Sc-doped anatase TiO2 with 2 Sc substituting for Ti and 1 oxygen vacancy per 12 formula units, energetically most favorable arrangement found, stress-free cell (P1), referred to ideal anatase axes with a ≤ b, mechanically clamped single-domain response at 0 K by DFT (LDA) (remark: the same calculation in r2SCAN+rVV10 missed its lab check; the cell is polar, so this may be a frozen ferroelectric's response) → dielectric constant along b between fields of ±1 MV/cm 43.2, change in b-axis polarization from 0 to 1 MV/cm, for the stiffer sign of the field 3.14 μC/cm², energy-storage density W at E = 1 MV/cm (E ∥ b, stiffer polarity) 1.50 J/cm³, change in polarization on applying 1 MV/cm along the softer of the ±b directions 4.33 μC/cm², energy stored per unit volume in a 1 MV/cm field along the softer of the ±b directions 2.29 J/cm³